First-principles data

Formula  Space group  Theory  Remark  ΔE_f [eV atom⁻¹]
InGa2AlO6  R-3  MS-B86bl  doubtful: the cell isn't fully relaxed  -1.88
NbBa2O4  I4/mmm, no. 139  HSE06  -  -2.81
MgScCo4  F-43m  PET-OMat-S (machine-learned potential)  -  -0.21
ordered AgAlS0.5Te0.5Se  C2, no. 5  HSE06  -  -0.72
Zn3Ga  R-3m  PET-OMat-S (machine-learned potential)  -  0.03
Cu2CaO3  Cmmm, no. 65  r2SCAN  -  -1.53
Ni2LaAsN  Cmcm, no. 63  r2SCAN  -  -0.84
Ag7Pd  Fm-3m, no. 225  optB86b-vdW  -  -0.03
ZnCu3O4  P-43m, no. 215  MS-B86bl  -  -0.48
Ca3PtAl3Sn2  P-62m  r2SCAN  -  -0.74
Al3PtTi2  Cmmm, no. 65  HSE06  -  -0.76
IrW  I4_1/amd, no. 141  LDA  -  -0.16
ordered CsAuSe1.5S0.5  Amm2, no. 38  HSE06  -  -0.65
YAl5  P4/mmm, no. 123  r2SCAN  -  -0.13
Sn8Cu2AgIn  I4/mmm, no. 139  r2SCAN+rVV10  -  0.11
Mg2PAt  I-42d, no. 122  r2SCAN  -  -0.84